{"formula": "solid Ag3(C10H10F7N2)3 (C10H10F7N2 has SMILES CC(C)(C)c1cc(C(F)(F)C(F)(F)C(F)(F)F)n[n-]1)", "case": "ordered representation of a disordered molecular crystal, in space group P21/c, primitive cell containing 4 formula units", "xc": "rev-vdW-DF2", "mean Ag-N bond length [Å]": 2.079, "shortest intermolecular N-H contact [Å]": 2.55, "shortest intermolecular F-C contact [Å]": 2.98, "shortest intermolecular H-H contact [Å]": 2.16, "shortest intermolecular Ag-C contact [Å]": 3.38}